DFT results

Cu₂AgAu₂ in P4/mbm; r²SCAN; permittivity at 633 nm (ε1): -9.9; permittivity at 633 nm (ε2): 11
Ba₂IrGaN in P4/mmm; r2SCAN+rVV10; permittivity at 633 nm (ε1): -7.4; permittivity at 633 nm (ε2): 6.4
Zr₄CuZn in I422; r²SCAN; permittivity at 633 nm (ε1): -8.9; permittivity at 633 nm (ε2): 20
Ti₆NbIr₅ in Cmmm; r²SCAN; permittivity at 633 nm (ε1): -2.6; permittivity at 633 nm (ε2): 39